hexagonal Ni1 P1 Re1 (space group P-62m, No. 189); DFT-PBEsol; density of states within about 0.2 eV of the Fermi level 0.545 states/eV per atom
rhombohedral Ge1 Hg1 Mg2 O4 (space group R3m, No. 160); DFT-r2SCAN; density of states within about 0.2 eV of the Fermi level 0.230 states/eV per atom
Nb1 Se4 Sn1, 2D sheet; PW91; density of states within about 0.2 eV of the Fermi level 0.444 states/eV per atom
trigonal As1 Cd1 Cl1 Si1 (space group P3m1, No. 156), at a pressure of 6 GPa; vdW-DF-C09; density of states within about 0.2 eV of the Fermi level 0.355 states/eV per atom
tetragonal Nb1 Ta1 (space group P4/mmm, No. 123), cell parameters taken from ZrTa; TPSS; density of states within about 0.2 eV of the Fermi level 1.400 states/eV per atom; mean Fermi velocity 4.573 10⁵ m/s
tetragonal Se5 Ta1 V1 (space group I4mm, No. 107), at a pressure of 8 GPa; PBE+SOC; density of states within about 0.2 eV of the Fermi level 0.567 states/eV per atom
MoRu (space group P-6m2), at 7.5 GPa; DFT (LDA); density of states within about 0.2 eV of the Fermi level 0.881 states/eV per atom; mean Fermi velocity 5.195 10⁵ m/s
hexagonal I1 Nb1 P1 (space group P-6m2, No. 187); DFT (LDA); density of states within about 0.2 eV of the Fermi level 0.574 states/eV per atom
TaNbAsP (space group Pmm2), -1.5% biaxial strain in the (001) plane; DFT-r2SCAN (remark: doubtful); density of states within about 0.2 eV of the Fermi level 0.113 states/eV per atom
orthorhombic Cr1 N3 Ti2 (space group Immm, No. 71); DFT-PBEsol; density of states within about 0.2 eV of the Fermi level 0.370 states/eV per atom; spin polarisation near the Fermi level -19.13 %; largest spin moment on one atom 1.965 μB
monoclinic Nb1 Pt1 S2 Se2 (space group P2/m, No. 10); r2SCAN+rVV10; density of states within about 0.2 eV of the Fermi level 0.629 states/eV per atom
tetragonal titanium aluminide (space group P4/nmm, No. 129); DFT-PBEsol; density of states within about 0.2 eV of the Fermi level 0.924 states/eV per atom; mean Fermi velocity 2.663 10⁵ m/s
monoclinic Co2 Ge1 Ni2 Si3 (space group Pm, No. 6); DFT-PBE; density of states within about 0.2 eV of the Fermi level 0.332 states/eV per atom
orthorhombic V1 W2 (space group Fmmm, No. 69), (001) plane strained biaxially by +1.6%, remaining dimensions unchanged; RPBE; density of states within about 0.2 eV of the Fermi level 0.617 states/eV per atom; mean Fermi velocity 5.500 10⁵ m/s; energy relative to the unstrained cell 13.47 meV/atom; mean in-plane stress, positive in tension 8.611 GPa
monoclinic Co1 Ge4 Ni3 (space group Pm, No. 6), uniaxial strain ∥ [001]: -1%; DFT-PBE; density of states within about 0.2 eV of the Fermi level 0.340 states/eV per atom
orthorhombic Mg3 Se2 Sn1 Te2 (space group Pmmm, No. 47); DFT-PBEsol; density of states within about 0.2 eV of the Fermi level 0.069 states/eV per atom